Calculated properties

crystal	space group	method	crystallographic density Dx [g/cm3]	formation energy ΔEcp relative to the most competing phases [meV atom⁻¹]	cohesive energy per atom [eV/atom]	electronic density of states at the Fermi level N(EF) [per eV per atom]
trigonal Ba₆Pd₂Ag	P3̄1m	r²SCAN	4.48	18	2.93	0.57